transition-state theory on HSE06-D3(BJ)//r2SCAN+rVV10 gives the reaction OH* + imidazole → N2C3H3* + H2O on OH-terminated amorphous HfO2 (6.7 OH nm⁻²) (10 Pa gas pressure, 1.19 nm² cell) (remark: r2SCAN+rVV10 missed its lab check on sticking probabilities; one patch of a glass that a learned potential made; with estimated vibrations) a log10[k(250 °C)/s⁻¹] for the adsorbed precursor state reacting of 7.2.

transition-state theory on optB88-vdW//r2SCAN+rVV10 predicts that the reaction O-H* + Ru(tmm)(CO)3 → O-Ru(CO)3(tmm·H)* (Ru(tmm)(CO)3 = tricarbonyl(trimethylenemethane)ruthenium) at a full inhibitor layer of CF3COOH (bound by CF3COOH + OH* → C2O2F3* + H2O; 3.4 per nm²) on OH-terminated amorphous SiO2 (4.1 OH nm⁻²) (10 Pa gas pressure, 1.45 nm² cell) (remark: not checked against measurements; a higher saddle may lie on the way; from a constrained structure, not a true saddle; one patch of a glass that a learned potential made; the slab has a lower form; with estimated vibrations) has a log10[k(250 °C)/s⁻¹] for the adsorbed precursor state reacting of -4.5.

transition-state theory on rev-vdW-DF2//r2SCAN+rVV10 gives the reaction [C2H5S]* + HfCl4 → Cl* + [C2H5S]HfCl3* at a full inhibitor layer of ethanethiol (bound by EtSH → C2H5S* + ½ H2; 6.1 per nm²), less one molecule per cell, on bare (110) face of tungsten (10 Pa gas pressure, 1.48 nm² cell) (remark: not checked against measurements; from a constrained structure, not a true saddle; the top may be a constrained point on the way into the layer; with estimated vibrations) a log10[k(250 °C)/s⁻¹] for the adsorbed precursor state reacting of 6.8.

transition-state theory on rev-vdW-DF2//r2SCAN+rVV10 gives the reaction Ru(tmm)(CO)3 → Ru(tmm)(CO)2* + CO (Ru(tmm)(CO)3 = tricarbonyl(trimethylenemethane)ruthenium) at a full inhibitor layer of butanethiol (bound by BuSH + OH* → C4H9S* + H2O; 3.1 per nm²), less one molecule per cell, on OH-terminated amorphous Ta2O5 (4.7 OH nm⁻²) (10 Pa gas pressure, 1.27 nm² cell) (remark: not checked against measurements; an unconfirmed saddle; one patch of a glass that a learned potential made; the slab has a lower form; with estimated vibrations) a log10[k(250 °C)/s⁻¹] for the adsorbed precursor state reacting of -7.9.

transition-state theory on HSE06-D3(BJ)//r2SCAN+rVV10 predicts that the reaction [C2F3O2]* + MoO2Cl2 → Cl* + [C2F3O2]MoO2Cl* at a full inhibitor layer of CF3COOH (bound by CF3COOH + OH* → C2O2F3* + H2O; 3.6 per nm²), less one molecule per cell, on OH-terminated amorphous Al2O3 (7.2 OH nm⁻²) (10 Pa gas pressure, 1.11 nm² cell) (remark: not checked against measurements; one patch of a glass that a learned potential made; the slab has a lower form; with estimated vibrations) has a log10[k(400 °C)/s⁻¹] for the adsorbed precursor state reacting of 1.2.

transition-state theory on rev-vdW-DF2//r2SCAN+rVV10 predicts that the reaction Ru(tmm)(CO)3 → Ru(tmm)(CO)2* + CO* (Ru(tmm)(CO)3 = tricarbonyl(trimethylenemethane)ruthenium) at a full inhibitor layer of 2,2,6,6-tetramethyl-3,5-heptanedione (enol) (bound by Hthd → C11H19O2* + ½ H2; 1.3 per nm²) on bare (111) face of copper (10 Pa gas pressure, 1.48 nm² cell) (remark: not checked against measurements; from a constrained structure, not a true saddle; the inhibitors move aside, over an unknown barrier; the top may be a constrained point on the way into the layer; with estimated vibrations) has a log10[k(250 °C)/s⁻¹] for the adsorbed precursor state reacting of 5.6.

transition-state theory on optB88-vdW//r2SCAN+rVV10 gives the reaction Ru(acac)3 → Ru(acac)2* + acac* (Ru(acac)3 = tris(acetylacetonato)ruthenium) on OH-terminated amorphous TiO2 (4.1 OH nm⁻²) (10 Pa gas pressure, 1.46 nm² cell) (remark: r2SCAN+rVV10 missed its lab check on sticking probabilities; a lower, reacted state exists; one patch of a glass that a learned potential made; with estimated vibrations) a log10[k(250 °C)/s⁻¹] for the adsorbed precursor state reacting of -1.3.

transition-state theory on HSE06-D3(BJ)//r2SCAN+rVV10 gives the reaction [C4H7O2]* + MoCl5 → Cl* + [C4H7O2]MoCl4 at a full inhibitor layer of butanoic acid (bound by nPrCOOH + NH2* → C4H7O2* + NH3; 4.3 per nm²) on amorphous Si3N4 with surface densities of 4.3 NH2 and 4.3 NH per nm² (10 Pa gas pressure, 1.16 nm² cell) (remark: not checked against measurements; a structure isn't fully relaxed; from a constrained structure, not a true saddle; its edge-sharing tetrahedra may be unusually reactive; its electronic state is in doubt; one patch of a glass that a learned potential made; other bonds change too; the slab has a lower form; with estimated vibrations) a log10[k(400 °C)/s⁻¹] for the adsorbed precursor state reacting of -21.3.

transition-state theory on rev-vdW-DF2//r2SCAN+rVV10 predicts that the reaction Hf(NMe2)4 → Hf(NMe2)3* + NMe2* (Hf(NMe2)4 = tetrakis(dimethylamido)hafnium) at a full inhibitor layer of thiophene (bound by thiophene → C4H4S*; 2.5 per nm²) on bare Ru(0001) (1.57 nm² cell, gas at 10 Pa) (remark: not checked against measurements; from a constrained structure, not a true saddle; with estimated vibrations) has a log10[k(250 °C)/s⁻¹] for the adsorbed precursor state reacting of -13.4.

transition-state theory on rev-vdW-DF2//r2SCAN+rVV10 predicts that the reaction [C5H7O2]* + Ru(dmbd)(CO)3 → [C5H7O2]Ru(dmbd)(CO)2* + CO (Ru(dmbd)(CO)3 = tricarbonyl(2,3-dimethylbutadiene)ruthenium) at a full inhibitor layer of acetylacetone (enol) (bound by Hacac → C5H7O2* + ½ H2; 3.4 per nm²), less one molecule per cell, on bare TiN(100) (1.78 nm² cell, gas at 10 Pa) (remark: not checked against measurements; from a constrained structure, not a true saddle; its electronic state is in doubt; with estimated vibrations) has a log10[k(250 °C)/s⁻¹] for the adsorbed precursor state reacting of -17.5.

transition-state theory on optB88-vdW//r2SCAN+rVV10 gives the reaction Si-H* + MoCl5 → Si-MoCl4* + HCl at a full inhibitor layer of butylphosphonic acid (bound by BuPO3H2 + H* → PC4H10O3* + H2; 5.1 per nm²), less one molecule per cell, on Si(100)-(2×1), with one H on each dimer atom (1.18 nm² cell, gas at 10 Pa) (remark: not checked against measurements; a higher saddle may lie on the way; an unconfirmed saddle; with estimated vibrations) a log10[k(400 °C)/s⁻¹] for the adsorbed precursor state reacting of -10.5.

transition-state theory on optB88-vdW//r2SCAN+rVV10 predicts that the reaction SiMe2(NMe2)2 → SiMe2(NMe2)* + NMe2* (SiMe2(NMe2)2 = bis(dimethylamino)dimethylsilane) on hydroxylated m-ZrO2(-111) slab carrying 4.5 bridging OH per nm² (10 Pa gas pressure, 1.33 nm² cell) (remark: r2SCAN+rVV10 missed its lab check on sticking probabilities; a lower path may exist; includes a rearrangement of the surface; with estimated vibrations) has a log10[k(250 °C)/s⁻¹] for the adsorbed precursor state reacting of -2.9.

transition-state theory on rev-vdW-DF2//r2SCAN+rVV10 predicts that the reaction [C2H3O2]* + Ru(tmm)(CO)3 → [C2H3O2]Ru(tmm)(CO)2* + CO (Ru(tmm)(CO)3 = tricarbonyl(trimethylenemethane)ruthenium) at a full inhibitor layer of acetic acid (bound by AcOH → C2H3O2* + ½ H2; 6.8 per nm²), less one molecule per cell, on bare (0001) face of cobalt (10 Pa gas pressure, 1.47 nm² cell) (remark: not checked against measurements; an upper limit; from a constrained structure, not a true saddle; the true top may be higher; with estimated vibrations) has a log10[k(250 °C)/s⁻¹] for the adsorbed precursor state reacting of -4.7.

transition-state theory on optB88-vdW//r2SCAN+rVV10 predicts that the reaction [C5H6O2]H* + MoO2Cl2 → [C5H6O2]MoOCl2(OH)* at a full inhibitor layer of acetylacetone (enol) (bound by Hacac → C5H7O2* + ½ H2; 2.4 per nm²) on bare (111) face of platinum (10 Pa gas pressure, 1.67 nm² cell) (remark: not checked against measurements; with estimated vibrations) has a log10[k(400 °C)/s⁻¹] for the adsorbed precursor state reacting of 7.9.